{"compound": "ordered Ba0.5Sr0.5ZrO3", "space_group": "Cmcm", "system": "-0.8% (001) biaxial strain", "method": "DFT (r2SCAN)", "cell volume per atom [Å^3/atom]": 14.3}